Calculated properties

## CaGd2O4 (Pnma)
r²SCAN shifted to the HSE06 gap results
long-wavelength refractive index: 1.99
electronic dielectric constant: 3.96
n(589 nm): 2.03
optical birefringence (λ → ∞): 0.034
birefringence value (Δn) at λ = 589 nm: 0.037
V<sub>d</sub>: 39

## Y<sub>3</sub>RhPd (#2)
DFT-r2SCAN results
plasma energy ħω_p: 2.77 eV
rms electron group velocity at E<sub>F</sub>: 3.16 ×10⁵ m/s
ρ<sub>0</sub> × λ: 21.6 ×10⁻¹⁶ Ω m²
ħω_p,min: 2.26 eV
largest principal value of ω<sub>p</sub>: 3.27 eV
ρλ along the most favorable axis: 16.4 ×10⁻¹⁶ Ω m²

## SrNb<sub>2</sub>V<sub>2</sub>O<sub>11</sub> (#166)
DFT-r2SCAN results
single-crystal elastic constant C11: 184 GPa
single-crystal elastic constant C12: 87.1 GPa
single-crystal elastic constant C13: 61.2 GPa
single-crystal elastic constant C33: 132 GPa
single-crystal elastic constant C44: 37.1 GPa
single-crystal elastic constant C14: 11.9 GPa

## K<sub>2</sub>MgH<sub>2</sub>F<sub>2</sub> (#139)
DFT-r2SCAN results
valence-band separation E<sub>v1</sub> − E<sub>v2</sub>: 2.62 eV

## Ca4RhPt (C2/c)
DFT-r2SCAN results
single-crystal elastic constant C44: 20.3 GPa
single-crystal elastic constant C55: 18.1 GPa
single-crystal elastic constant C66: 8.4 GPa
single-crystal elastic constant C15: 7.1 GPa
single-crystal elastic constant C25: 4.0 GPa
single-crystal elastic constant C35: 3.1 GPa

## Ba6Au2N (P21/c)
DFT-r2SCAN results
formation energy per atom: -0.55 eV atom⁻¹

## La<sub>5</sub>Mg<sub>4</sub>Al<sub>4</sub> (#87)
DFT-r2SCAN results
volume: 27.9 Å^3/atom

## Mn<sub>3</sub>In<sub>2</sub>Sb<sub>3</sub>O<sub>14</sub> (#12)
r²SCAN+U results
Pugh's ratio B/G: 2.03
P-wave velocity V<sub>P</sub>: 6.80 km s⁻¹
v<sub>t</sub>: 3.71 km s⁻¹
average sound velocity: 4.13 km s⁻¹
T<sub>Debye</sub>: 541 K
amorphous limit of the lattice thermal conductivity: 1.5 W/mK

## Ba2SrCaCu (P4/mmm)
DFT-r2SCAN results
volume-normalized absorption cross section of a small nanosphere in water (400–700 nm): 53 μm²/μm³
volume-normalized absorption cross section of a small nanosphere in water (700–1350 nm): 7.0 μm²/μm³

## BaSnV<sub>2</sub>O<sub>8</sub> (#12)
DFT-r2SCAN results
single-crystal elastic constant C11: 63.1 GPa
single-crystal elastic constant C12: 35.8 GPa
single-crystal elastic constant C13: 22.5 GPa
single-crystal elastic constant C22: 157 GPa
single-crystal elastic constant C23: 58.6 GPa
single-crystal elastic constant C33: 111 GPa

## VMo<sub>2</sub>Cr<sub>3</sub> (#65)
DFT-r2SCAN results
vanadium electric field gradient (V<sub>zz</sub>): -0.19 ×10²¹ V/m²
EFG asymmetry (V): 0.75
magnitude of the V quadrupole coupling constant: 0.238 MHz
highest NQR transition frequency for V: 0.048 MHz
molybdenum electric field gradient (V<sub>zz</sub>): -0.09 ×10²¹ V/m²
EFG asymmetry (Mo): 0.74

## La<sub>3</sub>IrPt<sub>2</sub> (#12)
DFT-r2SCAN results
plasma energy ħω_p: 4.23 eV
rms electron group velocity at E<sub>F</sub>: 5.74 ×10⁵ m/s
ρ<sub>0</sub> × λ: 16.9 ×10⁻¹⁶ Ω m²
ħω_p,min: 3.40 eV
largest principal value of ω<sub>p</sub>: 5.47 eV
ρλ along the most favorable axis: 10.8 ×10⁻¹⁶ Ω m²